LDA predicts that Se5Te in C2 (+3% biaxial strain in the (010) plane) has an atomic volume of 25 Å^3/atom.